Relaxed structures from a DFT study of interstitial H near the interface of HfO2 on In-terminated InAs(001)

They can include metastable forms and reference structures, such as a clean host or a free molecule. Learned potentials proposed many of the starting structures, and made any amorphous part.

A periodic cell (As80H5Hf84In96O190, charge +1), relaxed in HSE06:
455
Lattice="12.2171 12.2171 0 -12.2171 12.2171 0 -0.5656 0.4822 28.2393" pbc="T T T"
O -11.302 12.969 0.047
O 0.914 12.963 0.056
In -6.316 15.504 0.229
In 5.908 15.508 0.231
In -0.153 2.761 0.256
In -0.155 14.977 0.268
In -3.611 6.884 0.412
In -3.611 19.098 0.424
In -2.911 11.889 0.46
In 9.307 11.891 0.458
In 2.731 6.532 0.777
In -9.343 12.325 0.753
In 2.874 12.325 0.766
In 2.736 18.746 0.771
As -1.57 7.952 1.626
As -1.567 20.17 1.625
As 1.21 4.628 1.744
As -4.843 4.908 1.732
As 1.212 16.847 1.745
As -4.847 17.12 1.734
As -4.855 10.786 1.79
As 7.367 10.79 1.795
As 10.386 13.828 1.848
As -7.7 8.022 1.865
As 4.514 8.022 1.873
As -1.833 13.824 1.856
As -7.646 13.899 1.933
As 4.574 13.903 1.937
As 1.316 22.909 2.036
As 1.313 10.696 2.051
In -0.329 6.219 3.22
In -0.326 18.44 3.219
In 2.895 3.226 3.268
In -3.206 9.275 3.259
In 9.018 9.276 3.261
In 2.896 15.447 3.271
In -3.359 15.496 3.269
In 8.858 15.496 3.264
In -6.336 6.335 3.371
In 5.883 6.333 3.376
In -6.247 12.321 3.434
In -0.221 12.343 3.384
In 5.974 12.325 3.439
In 12 12.338 3.366
In 2.894 9.267 3.521
In 2.892 21.483 3.51
As 1.351 1.686 4.808
As -1.784 4.713 4.827
As 1.268 7.667 4.839
As 1.352 13.915 4.82
As -1.78 16.935 4.827
As 1.27 19.887 4.837
As 4.344 4.773 4.851
As -4.741 7.809 4.857
As 7.482 7.81 4.859
As -1.779 10.827 4.875
As 10.449 10.829 4.87
As -4.766 13.928 4.889
As 7.456 13.933 4.892
As 4.343 16.995 4.853
As -7.801 10.84 4.965
As 4.422 10.844 4.974
In -0.2 3.184 6.319
In -0.216 9.269 6.335
In -0.194 15.424 6.333
In -0.205 21.493 6.338
In -3.281 6.242 6.375
In 2.802 6.231 6.413
In -6.268 9.295 6.427
In 5.963 9.299 6.432
In -9.384 12.388 6.385
In -3.265 12.366 6.405
In 2.837 12.395 6.389
In 8.971 12.373 6.4
In -6.345 15.446 6.365
In 5.87 15.449 6.364
In -3.27 18.467 6.381
In 2.801 18.454 6.416
As 1.269 4.705 7.918
As -1.737 7.753 7.89
As 4.372 7.768 7.896
As 1.341 10.785 7.865
As -7.882 13.932 7.906
As -1.698 13.886 7.88
As 4.339 13.938 7.914
As 10.527 13.881 7.895
As -4.825 16.971 7.903
As 1.264 16.956 7.946
As 7.383 16.973 7.908
As -1.727 19.983 7.897
As 4.368 19.985 7.904
As 1.347 23.003 7.874
As -4.76 10.823 7.96
As 7.488 10.825 7.955
In -3.242 3.226 9.342
In -3.235 15.445 9.343
In -0.234 6.248 9.442
In 2.869 9.29 9.436
In -0.209 12.285 9.362
In -6.37 12.358 9.379
In 5.88 12.363 9.362
In -0.192 24.504 9.388
In 2.81 3.222 9.451
In 5.868 6.268 9.452
In -3.253 9.228 9.457
In 2.813 15.455 9.452
In -0.227 18.518 9.488
In 5.852 18.478 9.465
In -3.214 21.473 9.477
In 2.873 21.509 9.451
As -4.785 13.909 10.792
As 7.436 13.913 10.806
As -1.638 10.702 10.936
As 4.427 10.813 10.929
As -10.94 13.858 10.911
As 1.235 13.881 10.888
As -1.823 4.776 10.957
As 4.284 4.812 10.989
As -4.828 7.753 11.026
As 1.319 7.754 10.971
As -7.797 10.796 10.97
As -1.816 17.001 10.96
As 4.276 17.025 11.019
As -4.814 19.988 11.007
As 1.317 20.044 11.038
As -1.579 22.906 10.984
In -3.348 12.215 12.189
In 8.945 12.261 12.18
In 2.816 12.375 12.31
In -6.257 15.494 12.285
In 5.949 15.477 12.311
In -0.295 3.18 12.363
In -9.387 12.336 12.387
In -0.268 15.437 12.386
In -3.357 6.218 12.592
In 2.79 6.324 12.63
In -0.198 9.175 12.596
In -6.263 9.329 12.601
In 5.948 9.335 12.57
In -3.293 18.513 12.579
In 2.775 18.559 12.642
In -0.028 21.553 12.763
H 2.621 9.667 13.092
As -7.714 13.872 13.684
As 4.449 13.862 13.682
As 10.227 13.898 13.728
As -2.084 13.96 13.653
As 1.711 10.563 13.913
As 7.691 10.805 13.918
As 1.252 4.574 13.992
As -4.478 10.739 13.975
As 1.216 16.831 14.045
As -4.9 16.922 14.059
As 7.304 16.858 14.124
As -1.698 7.589 14.162
As -7.931 7.949 14.18
As 4.35 7.893 14.178
As -10.716 11.038 14.236
As -1.666 19.874 14.183
In -6.189 12.34 15.114
In 5.972 12.345 15.131
In -9.125 15.381 15.23
In 3.061 15.388 15.231
In -0.397 0.424 15.304
In -0.673 5.503 15.493
In 8.535 14.929 15.492
In -3.768 15.008 15.459
In -0.764 17.734 15.525
In -6.597 18.268 15.492
In 5.58 18.295 15.476
In -1.151 12.897 15.741
In -2.838 21.707 15.668
In -2.71 9.361 15.795
In -8.985 9.727 15.948
In 3.306 9.618 15.973
O -1.052 10.856 16.008
O -1.16 23.02 16.039
O -2.129 4.128 16.11
O 3.919 4.903 16.058
O 3.907 17.117 16.061
O -7.069 10.83 16.227
O 5.14 10.804 16.244
O -2.219 16.322 16.178
O -5.478 13.934 16.429
O 6.674 13.898 16.435
O -9.513 13.944 16.602
O 2.748 13.947 16.621
O -0.153 1.979 16.788
O -0.11 14.359 16.82
H 8.227 9.321 16.936
H -3.983 9.402 16.951
O -2.646 13.747 17.116
O 9.412 13.933 17.188
O 1.61 9.296 17.315
O 1.573 21.496 17.311
O -1.314 8.394 17.521
O 5.637 6.329 17.632
O -3.761 6.573 17.631
O 5.633 18.547 17.627
O -1.3 20.575 17.596
O -0.422 5.389 17.67
Hf -0.203 10.152 17.74
O -0.469 17.56 17.696
O -3.776 18.763 17.668
Hf -0.273 22.335 17.735
Hf -1.505 3.229 17.819
O 4.159 9.033 17.844
O -8.089 9.067 17.806
Hf -1.509 15.507 17.902
Hf -10.766 13.91 18.029
Hf 1.483 13.952 18.031
Hf 3.866 5.318 18.062
Hf 3.874 17.523 18.067
Hf -6.543 10.375 18.18
Hf 5.691 10.377 18.203
O -11.424 11.952 18.308
O 0.774 11.987 18.288
Hf 5.846 14.046 18.274
Hf -6.369 14.056 18.265
O -7.507 15.602 18.293
O 4.709 15.599 18.318
O 2.29 3.948 18.548
Hf -1.958 6.734 18.475
O -4.681 11.407 18.546
O 7.538 11.404 18.535
O -7.292 12.309 18.485
O 4.92 12.3 18.506
Hf -1.979 18.965 18.522
O -2.091 10.909 18.584
O 10.121 10.907 18.616
O 2.286 16.146 18.554
O 2.298 6.566 18.686
O 2.294 18.767 18.686
Hf 9.082 12.724 18.805
Hf -3.139 12.705 18.852
Hf -5.12 6.819 18.973
O -5.303 8.894 18.983
O 6.918 8.896 19.01
Hf -5.136 19.036 18.996
O -2.464 4.612 19.126
Hf 2.596 8.693 19.114
Hf 2.577 20.914 19.083
O 0.116 3.102 19.192
O -4.625 14.294 19.201
O 0.112 15.349 19.241
O -2.477 16.847 19.197
O 7.562 14.263 19.259
Hf 0.779 5.172 19.435
Hf 0.785 17.404 19.459
O -2.183 2.14 19.635
O -2.193 14.377 19.627
O 0.469 9.641 19.669
Hf -3.572 9.955 19.712
Hf 8.645 9.976 19.736
O -9.316 10.616 19.746
O 2.605 13.541 19.688
O -9.587 13.555 19.667
O 0.468 21.835 19.676
O -3.185 7.793 19.842
O 2.894 10.625 19.753
O -0.455 6.89 19.947
O -3.198 20.01 19.875
O 4.362 5.153 20.034
O 4.357 17.365 20.044
O -0.453 19.085 19.976
O -4.972 5.097 20.063
O -4.989 17.314 20.09
O -7.891 7.941 20.187
O 4.33 7.941 20.21
O -6.884 10.476 20.236
Hf -8.714 15.46 20.211
Hf 3.498 15.463 20.232
O 5.332 10.47 20.255
Hf -3.765 15.747 20.343
Hf 8.473 15.742 20.31
Hf -11.004 11.493 20.409
Hf 1.221 11.529 20.418
Hf -7.98 12.154 20.448
O -7.13 14.132 20.398
O 5.06 14.124 20.423
Hf 4.241 12.149 20.468
O 11.74 12.54 20.591
O -0.489 12.55 20.581
O -3.195 11.854 20.738
O 9.01 11.86 20.738
O 2.147 4.915 20.983
O 2.146 17.13 20.993
Hf -0.682 2.39 21.104
O 1.834 7.876 21.102
Hf -0.68 14.613 21.125
O 1.832 20.083 21.104
O -1.995 9.544 21.227
O -1.998 21.761 21.245
Hf -0.067 8.434 21.261
Hf -0.062 20.648 21.277
O -0.29 4.56 21.379
Hf 3.462 6.522 21.424
O -0.286 16.776 21.416
Hf 3.462 18.75 21.419
O -5.339 7.323 21.462
Hf -6.603 8.924 21.493
Hf 5.615 8.923 21.52
O -5.342 19.539 21.496
O -4.544 9.779 21.677
O 7.671 9.782 21.709
O 1.206 2.536 21.85
O -9.577 12.19 21.808
O 2.641 12.192 21.828
O -6.418 12.364 21.905
O 5.8 12.363 21.916
O 1.208 14.752 21.864
O -2.493 3.262 21.971
O -3.341 5.872 22.037
Hf -3.346 7.968 22.007
O -5.242 15.523 22.029
O -2.491 15.466 21.99
O 6.97 15.527 22.015
Hf -3.347 20.185 22.026
Hf -1.64 11.518 22.102
Hf 10.566 11.524 22.094
O -3.343 18.081 22.053
O 0.39 10.468 22.163
O -8.486 15.117 22.247
O 0.392 22.667 22.169
Hf -5.317 5.324 22.326
O 3.731 15.131 22.27
Hf -5.318 17.543 22.35
O -7.227 17.831 22.519
O 4.995 17.844 22.514
O -1.359 7.463 22.64
Hf -6.706 14.188 22.6
Hf 5.515 14.195 22.602
O -1.063 1.185 22.703
O -1.05 13.392 22.715
O -1.363 19.674 22.656
Hf -1.661 5.107 22.804
O -7.99 8.073 22.774
O 4.23 8.063 22.794
Hf -1.661 17.325 22.823
Hf 1.411 4.477 22.875
Hf 1.413 16.699 22.891
O -6.63 10.112 23.23
O 5.576 10.119 23.245
Hf -5.075 11.422 23.18
Hf 7.142 11.423 23.186
Hf -9.897 13.683 23.221
Hf 2.326 13.688 23.241
O 2.721 5.9 23.306
O 2.726 18.121 23.308
O -3.188 12.257 23.412
O 9.026 12.259 23.42
O 0.077 5.638 23.824
O 0.078 17.858 23.846
O -3.612 8.08 23.964
Hf -2.382 14.167 24.002
Hf 9.832 14.168 23.998
O -3.614 20.288 23.985
O -1.138 3.526 24.123
O -1.375 10.632 24.056
O -8.129 13.287 24.085
O -5.516 13.291 24.089
O 4.091 13.287 24.099
O 6.701 13.298 24.093
O -1.137 15.74 24.138
O -1.376 22.856 24.055
O 1.893 3.179 24.311
O -5.351 5.358 24.335
O -11.205 12.65 24.345
O 1.889 15.398 24.326
Hf 4.515 6.167 24.43
Hf 0.722 10.607 24.398
O 1.015 12.652 24.357
O -5.358 17.575 24.355
Hf 4.521 18.381 24.426
Hf 0.719 22.821 24.39
Hf -7.955 9.266 24.558
Hf 4.261 9.266 24.576
O -2.39 5.755 24.672
O 0.38 8.6 24.705
O -9.473 10.595 24.708
O 2.743 10.594 24.722
O -2.39 17.967 24.69
O 0.377 20.815 24.708
Hf -1.627 7.842 24.798
Hf -1.627 20.054 24.813
O -3.836 15.246 24.899
O 8.38 15.25 24.894
O -4.467 10.546 24.972
O 7.749 10.544 24.979
O -6.46 7.83 25.058
O 5.756 7.83 25.073
O 3.184 7.663 25.272
O 3.188 19.882 25.263
O -8.091 16.778 25.413
O 4.13 16.778 25.416
O -1.578 13.165 25.535
O 10.638 13.17 25.531
Hf -0.64 4.822 25.711
Hf -4.739 8.586 25.725
Hf 7.478 8.585 25.739
Hf -2.61 11.208 25.672
Hf 9.608 11.21 25.668
Hf -0.638 17.037 25.728
Hf -3.96 4.882 25.883
Hf -3.96 17.095 25.899
O -2.526 9.136 26.038
Hf -8.311 12.258 25.997
Hf 3.91 12.262 26.011
Hf -5.212 14.044 25.963
Hf 7.006 14.05 25.964
O -2.521 21.357 26.046
Hf 1.341 7.381 26.113
O -7.185 10.438 26.06
O 5.032 10.439 26.076
Hf 1.346 19.597 26.109
O 1.365 5.351 26.182
O -0.69 6.831 26.239
O 1.369 17.566 26.193
Hf 2.539 3.685 26.285
O 0.23 11.121 26.336
Hf -11.866 13.232 26.299
Hf 0.352 13.233 26.308
Hf 2.545 15.904 26.296
O -0.687 19.046 26.254
O 0.231 23.34 26.331
O -9.79 13.675 26.468
O 2.429 13.678 26.478
O 0.26 3.135 26.571
O -4.129 6.763 26.619
O 0.261 15.351 26.586
O -4.128 18.977 26.631
O -3.991 12.713 26.661
O 8.228 12.719 26.66
O -6.933 13.467 26.679
O 5.288 13.471 26.691
O -2.189 4.355 26.956
O -5.312 15.856 26.981
O 6.906 15.866 26.974
O -2.19 16.568 26.972
H 2.872 6.716 27.428
H 2.882 18.938 27.423
O -5.302 8.9 27.662
O 6.916 8.898 27.675
O -2.128 11.17 27.682
O 10.092 11.177 27.679
O 0.991 8.452 27.761
O 0.997 20.67 27.755
O -8.711 11.506 27.86
O 3.506 11.509 27.873
O -8.823 16.277 27.976
O 3.401 16.288 27.985
In -0.398 10.028 28.203
In -7.04 10.114 28.219
In 5.178 10.114 28.232
In -0.398 22.243 28.192

A periodic cell (As80H5Hf84In96O190, net moment 1 μB), relaxed in HSE06:
455
Lattice="12.2171 12.2171 0 -12.2171 12.2171 0 -0.5656 0.4822 28.2393" pbc="T T T"
O -11.311 12.97 0.047
O 0.897 12.962 0.047
In -6.314 15.507 0.223
In 5.903 15.508 0.226
In -0.163 2.764 0.253
In -0.17 14.98 0.254
In -3.614 6.885 0.414
In -3.615 19.1 0.417
In -2.915 11.893 0.458
In 9.304 11.892 0.451
In -9.348 12.328 0.749
In 2.869 12.335 0.744
In 2.73 6.534 0.774
In 2.729 18.745 0.771
As -1.572 7.957 1.624
As -1.572 20.176 1.618
As 1.206 4.631 1.739
As -4.85 4.908 1.73
As 1.202 16.846 1.74
As -4.851 17.126 1.73
As -4.859 10.791 1.788
As 7.363 10.792 1.787
As 10.379 13.828 1.847
As -7.708 8.022 1.865
As 4.511 8.026 1.87
As -1.838 13.829 1.855
As -7.649 13.905 1.926
As 4.568 13.905 1.932
As 1.314 10.705 2.041
As 1.305 22.912 2.028
In -0.331 6.223 3.216
In -0.332 18.447 3.213
In 2.892 3.232 3.262
In -3.21 9.279 3.257
In 9.013 9.28 3.256
In 2.889 15.449 3.265
In -3.365 15.504 3.265
In 8.851 15.495 3.263
In -6.344 6.334 3.37
In 5.88 6.339 3.374
In -6.251 12.329 3.429
In -0.222 12.347 3.378
In 5.968 12.325 3.431
In 11.991 12.337 3.366
In 2.889 9.273 3.515
In 2.877 21.484 3.503
As 1.349 1.687 4.797
As -1.787 4.713 4.818
As 4.339 4.78 4.847
As 1.264 7.672 4.835
As 1.345 13.922 4.817
As -1.788 16.946 4.822
As 1.26 19.889 4.837
As -4.749 7.813 4.85
As 7.478 7.817 4.856
As -1.785 10.836 4.87
As 10.434 10.832 4.874
As -7.819 10.851 4.947
As -4.773 13.94 4.884
As 7.446 13.93 4.891
As 4.334 16.994 4.853
As 4.42 10.846 4.969
In -0.198 3.186 6.308
In -0.226 9.271 6.329
In -0.199 15.439 6.328
In -0.215 21.497 6.338
In -3.286 6.244 6.364
In 2.799 6.238 6.413
In -6.289 9.306 6.403
In 5.96 9.305 6.434
In -9.385 12.4 6.384
In -3.267 12.381 6.4
In 2.836 12.4 6.381
In 8.95 12.369 6.413
In 5.863 15.447 6.366
In -6.352 15.455 6.366
In -3.277 18.475 6.382
In 2.792 18.454 6.418
As 1.335 10.792 7.85
As 1.267 4.705 7.91
As -1.751 7.758 7.88
As 4.373 7.774 7.896
As -4.794 10.846 7.927
As -7.888 13.947 7.911
As -1.702 13.907 7.874
As 4.33 13.937 7.919
As 10.524 13.884 7.88
As -4.835 16.985 7.903
As 7.38 16.975 7.898
As -1.736 19.989 7.902
As 4.362 19.993 7.891
As 1.343 23.011 7.865
As 7.462 10.83 7.982
As 1.259 16.959 7.953
In -3.242 3.228 9.331
In -0.206 12.303 9.345
In -3.242 15.462 9.343
In -0.246 6.248 9.428
In -3.295 9.247 9.412
In 2.853 9.293 9.421
In -6.37 12.379 9.387
In 5.845 12.365 9.401
In 2.869 21.515 9.441
In -0.194 24.515 9.378
In 2.81 3.239 9.463
In 5.86 6.276 9.467
In 2.804 15.449 9.463
In -0.231 18.526 9.495
In 5.85 18.488 9.451
In -3.226 21.472 9.493
As -4.788 13.936 10.804
As 7.439 13.919 10.801
As 1.32 7.755 10.948
As -1.672 10.718 10.864
As -10.952 13.871 10.909
As 1.246 13.864 10.907
As -1.834 4.783 10.95
As 4.281 4.828 11.014
As -4.827 7.755 11.011
As -7.806 10.806 10.96
As 4.387 10.789 10.971
As -1.823 17.011 10.964
As 4.284 17.032 11.004
As -4.818 19.983 11.033
As 1.322 20.049 11.035
As -1.574 22.914 10.973
In -3.302 12.259 12.17
In 8.953 12.267 12.173
In -6.246 15.523 12.314
In 6.002 15.536 12.303
In -0.306 3.194 12.365
In -9.399 12.342 12.379
In 2.879 12.42 12.364
In -0.299 15.418 12.38
In -0.283 9.134 12.527
In -3.354 6.233 12.602
In 2.755 6.338 12.638
In -6.277 9.322 12.578
In 5.94 9.331 12.596
In -3.305 18.493 12.613
In 2.783 18.555 12.633
In -0.027 21.562 12.756
As -7.73 13.885 13.668
As -2.008 13.901 13.717
As 4.543 13.918 13.678
As 10.222 13.904 13.733
H 0.942 10.327 13.922
As -4.517 10.79 13.916
As 7.718 10.793 13.906
As 1.227 4.588 14.008
As 1.237 16.814 14.012
As -4.891 16.907 14.128
As 7.326 16.879 14.143
As -1.729 7.585 14.189
As -7.93 7.95 14.176
As 4.258 7.972 14.179
As -10.717 11.043 14.235
As -1.646 19.877 14.174
As 1.79 11.468 14.573
In -6.223 12.359 15.119
In 6.03 12.357 15.126
In -9.136 15.387 15.223
In 3.094 15.396 15.222
In -0.4 0.428 15.309
In -0.457 12.717 15.38
In -0.717 5.504 15.509
In 8.529 14.922 15.509
In -3.685 14.951 15.5
In -0.698 17.76 15.518
In -6.644 18.317 15.479
In 5.587 18.305 15.484
In -2.8 9.487 15.662
In -2.816 21.687 15.678
In -8.982 9.725 15.948
In 3.306 9.747 16.005
O -1.109 10.803 16.007
O -1.154 23.022 16.046
O -2.152 4.112 16.137
O 3.908 4.909 16.056
O -2.142 16.36 16.128
O 3.909 17.131 16.065
O -7.071 10.825 16.223
O 5.237 10.813 16.25
O -5.523 13.911 16.435
O 6.697 13.907 16.451
O -9.512 13.947 16.598
O 2.724 13.965 16.608
O -0.149 1.981 16.792
O -0.137 14.256 16.812
H 8.228 9.33 16.929
H -3.952 9.351 16.936
O -2.775 13.926 17.177
O 9.426 13.909 17.2
O 1.594 9.271 17.316
O 1.576 21.493 17.312
O 5.625 6.339 17.631
O -1.289 8.36 17.579
O 5.631 18.554 17.634
O -1.305 20.575 17.592
O -0.43 5.367 17.683
O -3.767 6.546 17.652
Hf -0.25 10.115 17.723
O -0.434 17.591 17.692
O -3.776 18.766 17.666
Hf -0.268 22.332 17.739
Hf -1.507 3.219 17.837
O -8.086 9.068 17.808
O 4.155 9.071 17.837
Hf -1.509 15.469 17.843
Hf -10.762 13.912 18.029
Hf 1.469 13.937 18.038
Hf 3.87 5.303 18.066
Hf 3.876 17.524 18.072
Hf -6.534 10.375 18.178
Hf 5.714 10.379 18.206
O -11.423 11.95 18.309
O 0.796 11.967 18.3
Hf -6.367 14.045 18.271
Hf 5.851 14.046 18.285
O -7.51 15.592 18.304
O 4.712 15.597 18.316
Hf -1.964 6.73 18.493
O -4.675 11.408 18.519
O -7.297 12.301 18.492
O 4.926 12.299 18.507
Hf -1.974 18.949 18.512
O 2.287 3.934 18.551
O -2.087 10.91 18.588
O 10.13 10.902 18.629
O 7.552 11.401 18.552
O 2.29 16.149 18.559
O 2.302 6.552 18.692
O 2.3 18.769 18.692
Hf -3.13 12.724 18.795
Hf 9.093 12.717 18.818
Hf -5.122 6.819 18.985
O -5.296 8.896 18.979
O 6.927 8.89 19.014
Hf -5.135 19.03 18.994
O -2.465 4.594 19.148
Hf 2.585 8.691 19.095
Hf 2.582 20.909 19.084
O 0.117 3.092 19.203
O 0.114 15.328 19.214
O -2.47 16.823 19.16
O -4.65 14.264 19.252
O 7.567 14.257 19.27
Hf 0.777 5.167 19.435
Hf 0.779 17.392 19.446
O -2.184 14.355 19.642
O -2.181 2.131 19.653
O 0.471 9.627 19.669
Hf -3.566 9.972 19.706
Hf 8.655 9.966 19.742
O -9.598 13.538 19.673
O 2.619 13.54 19.68
O 0.47 21.835 19.678
O -9.313 10.607 19.758
O 2.905 10.609 19.762
O -3.19 7.79 19.855
O -3.188 20.002 19.876
O 4.361 5.14 20.04
O -0.455 6.866 19.969
O 4.362 17.361 20.048
O -0.455 19.082 19.98
O -4.973 5.093 20.079
O -4.978 17.306 20.084
O -7.885 7.937 20.19
O 4.337 7.931 20.198
O -6.875 10.471 20.237
Hf -8.725 15.452 20.221
Hf 3.494 15.459 20.232
O 5.343 10.471 20.261
Hf -3.75 15.732 20.326
Hf 8.471 15.736 20.323
Hf -10.999 11.497 20.408
Hf 1.219 11.508 20.399
O -7.151 14.123 20.416
O 5.063 14.125 20.426
Hf -7.978 12.144 20.455
Hf 4.24 12.142 20.466
O -0.481 12.541 20.587
O 11.739 12.534 20.597
O -3.199 11.853 20.72
O 9.012 11.851 20.757
O 2.144 4.911 20.985
O 2.146 17.133 20.991
Hf -0.68 2.387 21.114
O 1.837 7.871 21.1
Hf -0.679 14.605 21.111
O 1.836 20.083 21.108
O -1.994 9.543 21.227
Hf -0.062 8.429 21.261
Hf -0.06 20.641 21.273
O -1.994 21.756 21.25
O -0.289 4.546 21.393
Hf 3.461 6.521 21.415
O -0.287 16.766 21.403
Hf 3.462 18.746 21.418
O -5.338 7.323 21.468
Hf -6.602 8.923 21.498
Hf 5.615 8.916 21.511
O -5.338 19.532 21.485
O -4.543 9.781 21.687
O 7.674 9.772 21.711
O 1.215 2.53 21.849
O -9.575 12.187 21.817
O 2.638 12.188 21.82
O 1.218 14.751 21.848
O -6.419 12.358 21.909
O 5.801 12.363 21.915
O -2.494 3.256 21.987
O -3.339 5.873 22.045
Hf -3.344 7.973 22.007
O -5.244 15.517 22.027
O -2.492 15.465 21.987
O 6.97 15.526 22.028
Hf -3.345 20.177 22.023
Hf -1.648 11.521 22.082
Hf 10.573 11.519 22.1
O -3.341 18.078 22.054
O 0.39 10.456 22.165
O 0.395 22.668 22.173
Hf -5.314 5.325 22.329
O -8.487 15.126 22.262
O 3.73 15.133 22.272
Hf -5.317 17.534 22.336
O -7.223 17.837 22.515
O 4.998 17.846 22.517
O -1.36 7.464 22.647
Hf -6.707 14.188 22.597
Hf 5.512 14.194 22.601
O -1.058 1.181 22.712
O -1.047 13.394 22.71
O -1.361 19.67 22.658
Hf -1.66 5.107 22.809
O -7.991 8.073 22.779
O 4.226 8.065 22.786
Hf -1.657 17.32 22.816
Hf 1.414 4.474 22.878
Hf 1.418 16.693 22.883
O -6.63 10.111 23.235
O 5.579 10.116 23.24
Hf -5.072 11.42 23.173
Hf 7.145 11.418 23.174
Hf -9.893 13.68 23.225
Hf 2.322 13.682 23.227
O 2.723 5.898 23.303
O 2.729 18.116 23.309
O -3.191 12.262 23.398
O 9.03 12.254 23.436
O 0.079 5.638 23.827
O 0.082 17.852 23.837
O -3.613 8.078 23.969
O -1.382 10.633 24.049
Hf -2.387 14.167 23.985
Hf 9.832 14.17 23.999
O -3.613 20.284 23.983
O -1.138 3.525 24.131
O -8.129 13.283 24.092
O -5.515 13.292 24.088
O 4.085 13.282 24.096
O 6.701 13.296 24.089
O -1.138 15.739 24.134
O -1.372 22.849 24.059
O 1.888 3.175 24.317
O -5.351 5.358 24.342
O -11.202 12.649 24.35
O 1.886 15.391 24.321
O -5.352 17.571 24.346
Hf 4.514 6.165 24.424
Hf 0.714 10.605 24.381
O 1.017 12.65 24.355
Hf 4.521 18.379 24.427
Hf 0.723 22.819 24.389
Hf -7.953 9.264 24.561
Hf 4.258 9.266 24.565
O -2.389 5.753 24.678
O 0.378 8.6 24.705
O -9.471 10.593 24.712
O 2.737 10.59 24.715
O -2.387 17.965 24.686
O 0.38 20.814 24.708
Hf -1.629 7.842 24.799
Hf -1.628 20.055 24.81
O -3.834 15.246 24.898
O 8.38 15.25 24.899
O -4.463 10.548 24.971
O 7.745 10.54 24.973
O -6.458 7.829 25.063
O 5.754 7.829 25.066
O 3.184 7.662 25.267
O 3.189 19.88 25.267
O -8.091 16.777 25.411
O 4.13 16.774 25.414
O -1.584 13.167 25.526
O 10.638 13.171 25.534
Hf -0.638 4.823 25.714
Hf -4.737 8.589 25.725
Hf 7.476 8.583 25.73
Hf -2.606 11.209 25.669
Hf 9.602 11.211 25.659
Hf -0.636 17.035 25.719
Hf -3.963 4.883 25.884
Hf -3.962 17.096 25.887
O -2.524 9.138 26.041
Hf -8.31 12.258 26
Hf 3.904 12.258 26.002
Hf -5.212 14.044 25.958
Hf 7.001 14.048 25.959
O -2.524 21.357 26.043
Hf 1.341 7.385 26.11
O -7.183 10.439 26.064
O 5.027 10.439 26.068
Hf 1.346 19.595 26.108
O 1.368 5.353 26.183
O -0.689 6.832 26.241
O 1.37 17.565 26.186
O -0.686 19.044 26.249
Hf 2.539 3.686 26.286
O 0.214 11.121 26.326
Hf -11.868 13.232 26.299
Hf 0.343 13.232 26.298
Hf 2.542 15.9 26.289
O 0.237 23.341 26.333
O -9.789 13.675 26.477
O 2.424 13.672 26.487
O 0.263 3.137 26.575
O -4.128 6.764 26.623
O 0.262 15.35 26.578
O -4.129 18.976 26.627
O -3.991 12.715 26.66
O 8.222 12.718 26.655
O -6.931 13.467 26.683
O 5.282 13.469 26.684
O -2.187 4.354 26.963
O -5.313 15.86 26.975
O 6.902 15.865 26.974
O -2.186 16.566 26.969
H 2.875 6.722 27.427
H 2.877 18.933 27.424
O -5.303 8.901 27.664
O 6.911 8.898 27.668
O -2.132 11.173 27.682
O 10.088 11.179 27.672
O 0.99 8.456 27.758
O 0.994 20.668 27.753
O -8.713 11.505 27.863
O 3.503 11.505 27.867
O -8.822 16.287 27.976
O 3.394 16.285 27.98
In -0.4 10.032 28.196
In -7.042 10.113 28.22
In 5.174 10.115 28.224
In -0.402 22.244 28.183
